r2SCAN+U gives FrCuNiF6 [Imma] a magnetic moment at the Cu site of 1.17 μ_B and a magnetic moment at the Ni site of -1.63 μ_B. r2SCAN meta-GGA predicts that PuBaF6 [No. 225] has a magnetic moment at the Pu site of 3.56 μ_B. r2SCAN meta-GGA gives TcScLaO6 [No. 5] a magnetic moment at the Tc site of 0.48 μ_B. r2SCAN+U gives Ta4PuO11 [No. 182] a magnetic moment at the Pu site of 4.68 μ_B. r2SCAN+U+rVV10 gives Mn2SrCsBr8 [No. 147] a magnetic moment at the Mn site of 4.27 μ_B. r2SCAN+U predicts that UPbCl6 [No. 163] has a magnetic moment at the U site of 1.89 μ_B. r2SCAN+U predicts that CdV2O10P2 [No. 43] has a magnetic moment at the V site of 0.74 μ_B. r2SCAN meta-GGA predicts that CsCrN2 [Fd-3m] has a magnetic moment at the Cr site of 0.99 μ_B and a magnetic moment at the N site of -0.14 μ_B.